DFT results

Task: estimate the r2SCAN with half a core hole result for an O atom (neighbours Ga at 1.83 Å (which has 5 O), Ga at 1.88 Å (5 O), Zn at 1.91 Å (4 O)) in Ga-Zn-O in the amorphous phase (Ga:Zn at. ratio 2:1) (defect-free quenched configuration #7, spectral broadening 1 eV, measured ZnO peak used as the energy calibration standard) (remark: not checked against measurements; a learned potential made the glass).
Answer: O K-edge absorption cross section at the 1st of 2 peaks 1.30 Mb and O K-edge XANES peak height (absolute cross section, 2nd of 2 peaks) 0.65 Mb

Task: estimate the r²SCAN result for a Ga atom (bonded to 4 O; to 5 O without the defect; 3.64 Å from the defect) at interstitial H (charge -1; as H on metal; nearest metals Ga at 1.6 Å, Ga at 2.5 Å, Ga at 3.0 Å, Ga at 3.2 Å and Ga at 3.3 Å) in amorphous Ga<sub>2</sub>O<sub>3</sub> (a-Ga<sub>2</sub>O<sub>3</sub>) (remark: such values missed their lab check; a learned potential made the glass; usually not the lowest form at this charge; includes a lasting rearrangement of the glass; the sign means little, as η is near 1).
Answer: C_Q(⁷¹Ga) 9.0 MHz and EFG asymmetry parameter η 0.99